{"formula": "SrPbZn2Cl8", "sg": "I-4, tetragonal", "xc": "GLLB-SC", "harmonic average of the effective mass of holes over crystal directions [m₀]": 1.417}
{"formula": "Al3AuO6", "sg": "P-1, triclinic", "xc": "DFT (r2SCAN)", "harmonic average of the effective mass of holes over crystal directions [m₀]": 2.144}
{"formula": "C46H26Br6N8O12", "sg": "P-1, triclinic", "case": "under an applied pressure of 1 GPa", "xc": "SOGGA", "remark": "doubtful", "harmonic average of the effective mass of holes over crystal directions [m₀]": 4.321}
{"formula": "MgCu2SiSSe3", "sg": "Cm, monoclinic", "xc": "DFT-PBEsol", "harmonic average of the effective mass of holes over crystal directions [m₀]": 0.384, "VRH shear modulus G [GPa]": 25.51, "Young's modulus (Voigt–Reuss–Hill average) [GPa]": 68.41, "Voigt-Reuss-Hill Poisson ratio ν_VRH": 0.341, "longitudinal sound velocity v_l (polycrystalline) [km s⁻¹]": 4.843}